| formula | space group | case | functional | remark | result |
|---|---|---|---|---|---|
| rhombohedral CdZnS$_2$ | R3m | - | DFT-PBEsol | doubtful | mean lattice thermal conductivity at 300 K 7.490 W/(m K); lattice thermal conductivity along the c axis at 300 K 5.832 W/(m K); mean lattice thermal conductivity at 300 K with a single isotope of each element 7.758 W/(m K) |
| hcp Fe | - | - | WC | without LO-TO splitting | highest zone-center phonon frequency 336 cm-1 |
| cubic TiMn$_2$Ga | Fm-3m | biaxially strained by -1.2% in the (001) plane | MACE-MPA-0 (machine-learned potential) | - | lowest optical phonon at the zone centre (negative if imaginary) 197.2 cm⁻¹ |
| tetragonal Li$_2$Mg$_2$SbP | P4mm | - | PET-OMat-S (machine-learned potential) | - | volume 22 Å³/atom |
| cubic Na$_2$OsZnC$_6$N$_6$ | Fm-3m | - | MS2 | - | formation energy 0.1 eV/atom |
| orthorhombic MoIrGeSi | Cmmm | - | SevenNet-l3i5 (machine-learned potential) | - | bulk modulus 227 GPa |
| trigonal SnGe$_3$C$_2$ | P3m1 | - | r²SCAN+D3(BJ) | doubtful: it includes the strain energy of another functional's geometry | formation energy 0.6 eV/atom |
| Ni6AgSb | P-6m2 | - | SevenNet-l3i5 (machine-learned potential) | - | lowest optical phonon at the zone centre (negative if imaginary) 89.36 cm⁻¹ |